Calculated properties

We ran r2SCAN on Ti4Ga3 [P6/mmm] and found that its mean Bader charge (Ti) is 0.71 e and its mean Bader charge (Ga) is -0.94 e.

When AgRu2Sc3 [P4/mmm] is calculated with r2SCAN, the states at the Fermi level is 0.46 per eV per atom.

When CoF3 [I4/mcm] is calculated with r2SCAN+U, the hole mass (in the ab plane) is 11 m_e.

We ran r2SCAN on CuLa2PtZn4 [Amm2] and found that its mean Bader basin volume (La) is 22.1 Å³, its mean Bader basin volume (Pt) is 24.3 Å³, its mean Bader basin volume (Cu) is 17.3 Å³ and its mean Bader basin volume (Zn) is 17.6 Å³.

We ran r2SCAN on Ca4Al3Ge [Pmm2] and found that its shear modulus is 23.7 GPa, its Young's modulus is 59.2 GPa, its Poisson ratio is 0.25, its density is 2.37 g/cm³, its hydrostatic bulk modulus is 37.5 GPa and its universal anisotropy index is 1.1.

We ran r2SCAN on C4ScTa2Ti [P2/m] and found that its elastic constant (C46) is 10.6 GPa.

When Ni2PdAs [Cmcm] is calculated with r2SCAN, the nearest neighbours (Ni–As) is 2.31 Å and the nearest neighbours (Pd–As) is 2.47 Å.

When chlorothionite (Cl2CuK2O4S) is calculated with r2SCAN, the effective density of valence states at 300 K is 6.9e+20 per cm³, the distance to the next valence band of its spin is 0.00 eV and the distance to the valence top of the other spin is 0.04 eV.

We ran r2SCAN on Sc3SbS [C2/c] and found that its states at the Fermi level is 0.72 per eV per atom.

When BCa2Ni6P [R-3m] is calculated with r2SCAN, the volume is 13.7 Å³ per atom.

When ThCr2Si2-type As2CeNi2 is calculated with r2SCAN, the resistivity times mean free path along worst axis is 26.4 ×10⁻¹⁶ Ω m².

When C16H16BClFeO3 [P-1] is calculated with r2SCAN+rVV10, the electron density of states mass is 16 m_e, the effective density of conduction states at 300 K is 1.6e+21 per cm³, the distance to the next conduction band is 0.00 eV, the hole mass is 30 m_e, the hole density of states mass is 16 m_e and the effective density of valence states at 300 K is 1.6e+21 per cm³.